Computed values

compound  space group  functional  transverse speed of sound in a polycrystal [km/s]  elastic Debye temperature [K]
monoclinic ordered LaCuAl1.5Ga1.5  No. 5  MACE-MPA-0 (machine-learned potential)  2.898  354.7